Calculated properties

Co₃Al₂B₂ (cobalt aluminum boride) (No. 65), (100) surface plane, 5.8 Å thin film by vdW-DF-C09 (remark: doubtful: the cells may differ in a second way, such as a distortion that only some of them made, so their differences needn't come from the stated change) => net magnetization 0.09 μB/atom
SnTiPtSe₆ (tin titanium platinum selenide) (No. 149) by rev-vdW-DF2 => cell volume per atom 23.8 Å³/atom
K2HfH6 (P-62m), (10-10) surface, 5.4 Å film by HSE => γ_surf 0.42 J m-2
Ag₂TcI₆ (silver technetium iodide) (No. 148), neutral silver monovacancy, periodic cell with 36 atoms by rVV10 => electronic DOS in a window of about ±0.4 eV centered on the Fermi energy 0.922 states/eV per atom